Simulation summary

According to ωB97M-V//ωB97X-D3(BJ), the gas-phase dissociation TiF4(CO)⁺ (in loosely held pieces) → TiF3(CO) + F⁺ (remark: not checked against measurements; DFT may falsely share the charge between the ion's pieces) has a dissociation energy (T = 0 K) of 10.46 eV.
At the transition-state theory on r2SCAN+rVV10 level, the reaction Si-O + HF → Si-F + H-O of one molecule with one Si-O bond in amorphous SiO2 containing one OH for every six silicon atoms (simulated as Si36O75H6) (attack on Si bonded to 4 O, cleaving one typical 1.62 Å bond to O that bridges 2 Si at 131°) (remark: not checked against measurements; the glass is a bond-switching model; the attacked bond doesn't fully break; no tunnelling or back reaction) shows a log10(A/s⁻¹) at 25 °C (ZPE term included in A) of 14.0, a common logarithm of the rate constant in s⁻¹ at T = 400 °C, given a molecule neighboring the bond of 8.0, a log10 of the reaction rate per bond in s⁻¹ at 400 °C, in equilibrium with the gas at 1 bar of -1.3, a log10(A/s⁻¹) at 400 °C (ZPE term included in A) of 13.3, a common logarithm of the rate constant in s⁻¹ at T = 900 °C, given a molecule neighboring the bond of 10.1 and a log10 of the reaction rate per bond in s⁻¹ at 900 °C, in equilibrium with the gas at 1 bar of 1.6.
At the transition-state theory on HSE06-D3(BJ)//r2SCAN+rVV10 level, the reaction Ru(tmm)(CO)3 → Ru(tmm)(CO)2* + CO (Ru(tmm)(CO)3 = tricarbonyl(trimethylenemethane)ruthenium) at a full inhibitor layer of acetic acid (bound by AcOH + OH* → C2H3O2* + H2O; 5.7 per nm²), less one molecule per cell, on wurtzite-structure (B4) CoO(0001) with 5.7 bridging OH per nm², standing in for the native oxide of cobalt (in-plane cell area 1.40 nm², pressure of the gas 10 Pa) (remark: not checked against measurements; with estimated vibrations) shows a lg(k/s⁻¹) for the reaction starting from the adsorbed state, 250 °C of -9.1.
At the r2SCAN ΔSCF level, an O atom (bonded to 3 Hf at 1.95 to 2.19 Å; 2.3 Å from the defect's centre; 3.9 Å into the amorphous HfO2 from the electrode's outer plane) at interstitial O (1.7 Å into the amorphous HfO2 from the electrode's outer plane) in a stack of TiN(001)/amorphous HfO2/TiN(001) (remark: atoms' shifts narrowly missed their lab check; one small model of the interface; the stack has a lower, rebuilt form; includes a wider rearrangement of the stack; atoms move off their sites; the oxide's binding energies are probably too high) shows an O 1s XPS peak position in binding energy (EF = 0, calibrated to one measured peak) of 530.70 eV.
At the optB88-vdW//r2SCAN+rVV10 level, the reaction C-H* + RuO4 → C-(RuO4·H)* at a full inhibitor layer of butanoic acid (bound by nPrCOOH + OH* → C4H7O2* + H2O; 0.7 per nm²) on methylated amorphous SiO2 with 2.8 Si-CH3/nm² and 1.4 OH/nm² (model of SiOCH) (1.45 nm² supercell) (remark: not checked against measurements; one patch of a glass that a learned potential made; the slab may have a lower form) shows a ΔE‡ relative to the separated reactants of 0.76 eV, an activation energy from the adsorbed state of 1.21 eV, a shift of the transition-state energy by the inhibitor, inhibited less uninhibited surface, each at its best site of 0.07 eV and a reaction energy before product desorption, relative to the separated reactants of -0.76 eV.
According to r2SCAN+rVV10, a surface Mo atom (bonded to 10 Mo, and to C and Mo of the adsorbate; level with the adsorbate-free surface's top heavy atom) beside the adsorbed product of the step Mo(CO)6 → Mo(CO)5* + CO* on pristine Mo(110) (adsorbed at a surface density of 0.89 × 10¹⁴ per cm²) (remark: the product may have lower forms) has a min. Mo-Mo bond distance of 2.61 angstrom, a longest Mo–Mo bond length of 3.41 angstrom, a Mo–C(ads) bond length of 2.25 angstrom and a molybdenum–molybdenum bond length to the adsorbed species of 2.73 angstrom.
At the PBEsol (partly with r2SCAN force constants) + T-matrix and Boltzmann transport level, the B(C) defect in diamond (C) (defect charge -1, carrier-phonon scattering not included) (remark: the same calculation in r2SCAN missed its lab check on dopants that give free carriers) shows a defect concentration at which κ_latt(300 K) is 10% below its defect-free value of 7.8e+19 per cm³.
According to rev-vdW-DF2, decomposition of adsorbed CCHCHC(C)CHC to adsorbed CCHCHCC and adsorbed CHC on the Rh(211) surface (remark: this method missed its lab check) has an energy barrier for the surface reaction from the adsorbed initial state of 1.13 eV.